Computed values

asymmetric CSL boundary of fcc Cu with an H interstitial, Σ75, 52.2°, (3 -4 0)/(2 -11 10), site ranked 107 of 151 by stability with a machine-learned interatomic potential (1 = most stable), 1.04 solute atoms/nm²
functional: RPBE
remark: not checked against measurements; may depend on the cell's size
ΔE_seg (reference: solute at its most stable site in bulk Cu, negative = favourable): 0.01 eV